First-principles data

Within r2SCAN, a sheet of CrCl3 is found to have a VBM depth below vacuum of 7.45 eV.
SrTcO3(100) (space group #12) (6.1 Å thick layer) was studied in BLYP, where its VBM depth below vacuum equals 3.00 eV.
Pb2SnSeTe2(11-20) (space group #156) (4.4 Å thick layer) was studied in optB86b-vdW, where its VBM depth below vacuum equals 4.84 eV.
Within HSE06, ScAg2InO4(10-10) (space group #164) (5.6 Å thick layer) is found to have a VBM depth below vacuum of 6.06 eV.
The (100) surface of Fr2SnI4 (space group I4/mmm) (12.3 Å film) was studied in PBEsol, where its VBM depth below vacuum equals 4.63 eV.
Within LDA, InGaAs2(010) (space group #26) (14.4 Å thick layer) is found to have a VBM depth below vacuum of 4.96 eV.
A 2D sheet of Sc2Sb2Se3Te3 (space group #8) (layer count 2) was studied in rVV10 (remark: doubtful), where its VBM depth below vacuum equals 4.26 eV.
Within TM, KRhTe2(10-10) (space group #164) (10.6 Å thick layer) is found to have a VBM depth below vacuum of 4.01 eV.
Li2Ta3N5(110) (space group #12) (7.7 Å thick layer) was studied in PBEsol, where its VBM depth below vacuum equals 3.19 eV.
The (110) surface of B2PAs (space group I-42d) (6.6 Å film) was studied in r2SCAN, where its VBM depth below vacuum equals 5.74 eV.
A 2D sheet of silicon diphosphide (SiP2) was studied in PBEsol, where its VBM depth below vacuum equals 5.52 eV.
SrCaTi2O6(100) (space group #121) (5.4 Å thick layer) was studied in r2SCAN, where its VBM depth below vacuum equals 5.82 eV.
Within HSE12s, CsAu2P(010) (space group #63) (7.2 Å thick layer) is found to have a VBM depth below vacuum of 3.39 eV.
Within r2SCAN, a film with its surfaces parallel to the (001) planes of lithium ytterbium oxide (LiYbO2) (thickness ~7 Å, Y replacing the outermost Yb atoms) (remark: 4f levels left out) is found to have a VBM depth below vacuum of 4.90 eV.
Within HSE06, Cd2In2O5(11-20) (space group #160) (7.1 Å thick layer) is found to have a VBM depth below vacuum of 6.51 eV.
SnSi8C(010) (space group #8) (3.7 Å thick layer) was studied in HSE06, where its VBM depth below vacuum equals 5.50 eV.
Within HISS, the (111) surface of Sc2CrH6 (space group Fm-3m) (3.7 Å film) is found to have a VBM depth below vacuum of 3.56 eV.
The (110) surface of Al2SbBi (space group I-42d) (8.8 Å film) was studied in PBEsol, where its VBM depth below vacuum equals 4.61 eV.
The (11-20) surface of NaLi4NBr2 (space group R-3m) (5.7 Å film) was studied in LDA, where its VBM depth below vacuum equals 3.69 eV.
The (11-20) surface of YZnAsO (space group R-3m) (9.8 Å film) was studied in HISS, where its VBM depth below vacuum equals 4.54 eV.
The (100) surface of InAl4N5 (space group I-4) (7.1 Å film) was studied in r2SCAN, where its VBM depth below vacuum equals 5.94 eV.
A 2D sheet of Ge2Bi2S5 (space group #164) (layer count 2) was studied in rVV10, where its VBM depth below vacuum equals 6.01 eV.
The (100) surface of tetragonal YOCl (space group P4/nmm) (9.7 Å film) was studied in PBEsol, where its VBM depth below vacuum equals 5.92 eV.
Within HSE06, Cs4PtO4(100) (space group #87) (8.5 Å thick layer) (remark: doubtful: this k-mesh is coarse for a metal) is found to have a VBM depth below vacuum of 2.71 eV.